First-principles data

| Crystal | Symmetry | Case | Theory | Remark | Result |
|---|---|---|---|---|---|
| Ni8Ge3Si | Imm2 | neutral Ni vacancy (site 2 of 5), 36-atom cell, from the pure elements | HSE06 | doubtful: it includes the strain energy of another functional's geometry | ΔE_f 0.51 eV |
| lithium hexachlorohafnate (Li2HfCl6) | - | bromine substituting for chlorine in a sheet, 1 in 24 | HSE06 | - | energy of substitution 0.47 eV |
| LiUN2 | I41/amd, tetragonal | (0 0 1)-oriented surface, 16.5 Å film | HSE06 | - | net magnetization 0.25 μB/atom |
| PdCu4Zn5 | P4/mmm, tetragonal | (1 1 0)-oriented surface, 4.2 Å film | r2SCAN | doubtful: the cells may differ in a second way, such as a distortion that only some of them made, so their differences needn't come from the stated change | surface energy 1.28 J m⁻² |
| KCuS | P63/mmc | neutral K vacancy, 24-atom cell | PBEsol | doubtful | total magnetization of the cell 0.455 μB; highest spin magnetic moment among all atomic sites 0.032 μB |
| ZrTiN | Pmn21, orthorhombic | - | r2SCAN | - | unit-cell edge length a 3.172 Å; b-axis lattice constant 5.198 Å; lattice constant c 5.184 Å |
| Hf4AlC3 | P63/mmc, hexagonal | neutral carbon vacancy (site 1 of 2), 48-atom cell, from the pure elements | MACE-MPA-0 (machine-learned potential) | - | ΔE_f 1.99 eV |
| Y4PtZn2Al | R-3m, rhombohedral | (11-20)-oriented surface, 9.9 Å film | r2SCAN | - | surface energy 1.12 J m⁻² |
| RbFeSe2 | C2/c, monoclinic | arsenic substituting for selenium, 1 in 16 | r2SCAN+rVV10 | - | total magnetization of the cell 1 μB; highest spin magnetic moment among all atomic sites 3.485 μB |
| Y2OS2 | P21/c, monoclinic | (0 0 1)-oriented surface, 13.4 Å film | GAM | - | E_vac − E_VBM 6.05 eV |
| 1T-titanium disulphide | - | silver substituting for titanium, 1 in 9 | r2SCAN+D3(BJ) | - | energy of substitution 6.38 eV |
| Cs3K2AuAs2 | - | thin (11-20)-oriented layer, about 9 Å thick (on the ordered crystal's own axes) | r2SCAN | - | CBM depth below vacuum 1.86 eV |
| RuCoCu2Al4 | P4mm | Zn substituting for Al (next to 6 Al, 4 Co and 4 Cu), 1 in 16 | r2SCAN | - | DOS near E_F (about ±0.4 eV) 0.297 states/eV per atom; spin polarization near the Fermi level -1.06 %; total magnetization of the cell 1.688 μB; highest spin magnetic moment among all atomic sites 0.644 μB |
| TiVO4 | P21/m, monoclinic | - | PBEsol+DMFT | - | maximum long-time d-shell magnetic moment in the paramagnetic phase 0.931 μB; maximum instantaneous local moment of a d shell 1.577 μB |
| Hf5TiTe6 | P-62m, hexagonal | - | PET-OMat-S (machine-learned potential) | - | V/N 23.3 Å^3/atom |
| PdCuP2O7 | C2, monoclinic | neutral oxygen vacancy (site 1 of 4), 33-atom cell, from the pure elements | BEEF-vdW | not the ground state; doubtful: it includes the strain energy of another functional's geometry | ΔE_f 3.52 eV |
| InAl5N6 | P3m1 | C substituting for N (site 2 of 6), 16.7% C | WC | doubtful | total magnetization of the cell 0.131 μB; highest spin magnetic moment among all atomic sites 0.084 μB |
| IrRh2Ni5 | I4/mmm, tetragonal | - | r2SCAN | - | V/N 12.1 Å^3/atom |
| Ba4O3 | P-43m | - | GW (G₀W₀@r2SCAN) | - | theoretical width of the largest electronic gap close to E_F 0.901 eV; theoretical energy separation between the highest filled and lowest empty states 0.283 eV |
| iron disilicide (FeSi2) | P4/mmm, tetragonal | germanium substituting for silicon, 1 in 16 | r2SCAN | - | DOS near E_F (about ±0.4 eV) 0.387 states/eV per atom |
| LiAgSO4 | I-4, tetragonal | mercury substituting for silver, 1 in 5 | PBEsol | - | total magnetization of the cell 1 μB; highest spin magnetic moment among all atomic sites 0.413 μB |
| Ba2VO4 | I4/mmm, tetragonal | - | vdW-DF-cx | - | DOS near E_F (about ±0.2 eV) 0.558 states/eV per atom; spin polarization near the Fermi level 85.51 %; highest spin magnetic moment among all atomic sites 0.709 μB |
| Au6Cu | P4/mmm, tetragonal | neutral gold vacancy (8-fold site), 28-atom cell, Cu-rich | HSE06 | doubtful: it includes the strain energy of another functional's geometry | ΔE_f 0.91 eV |
| NpRh2Ge2 | I4/mmm | (100) surface, 6.1 Å film | PBEsol | - | surface energy 1.85 J m⁻² |
| YZnRhGe2 | I-4m2, tetragonal | - | SevenNet-0 (machine-learned potential) | - | lowest optical-branch frequency at the BZ center (negative for an imaginary mode) -32.68 1/cm |
| MnFeRhSi | F-43m, cubic | - | r2SCAN | doubtful: it includes the strain energy of another functional's geometry | MnFe2Si–MnRh2Si mixing energy (Fm-3m endmembers as reference) 23.52 meV atom⁻¹ |
| LaAgO | P4/nmm, tetragonal | - | r2SCAN | - | V/N 21.3 Å^3/atom |
| C15 TiCr2 | - | calcium substituting for chromium, 1 in 16 | r2SCAN+rVV10 | - | DOS near E_F (about ±0.4 eV) 0.888 states/eV per atom |
| MgScNO | P4/mmm, tetragonal | neutral oxygen vacancy, 32-atom cell | HSE06 | doubtful | theoretical width of the largest electronic gap close to E_F 0.909 eV |
| Mn3Co2 | C2/c | (001) surface, 8.7 Å film | optPBE-vdW | doubtful: it includes the strain energy of another functional's geometry | surface energy 3.15 J m⁻² |
| LuScCu2O2Se2 | P4mm, tetragonal | hafnium substituting for lutetium, 1 in 4 | HSE06 | - | theoretical width of the largest electronic gap close to E_F 2.031 eV; theoretical energy separation between the highest filled and lowest empty states 0.000 eV |
| MgTiNi2Sb2 | I-42d | - | r2SCAN | - | unit-cell edge length a 5.952 Å; lattice constant c 11.93 Å |